First-principles data

| Crystal | Space group | System | Functional | Result |
|---|---|---|---|---|
| Ni12CoFe3 | #123 | copper replacing nickel (site 1 of 5), x_Cu = 4.17% | DFT-LDA | density of states within about 0.4 eV of the Fermi level 1.151 states/eV per atom; spin polarisation near the Fermi level -62.74 %; net spin moment of the cell 33.82 μB; largest spin moment on one atom 2.757 μB |
| AlPt6Mg5 | #71 | - | DFT (r2SCAN) | density of states within about 0.4 eV of the Fermi level 0.206 states/eV per atom |